Simulation summary

PBE+D3(BJ) gives Bi4O3Te3 (space group C2) a Te-site bond distance averaged over the first neighbor shell of 3.059 Å.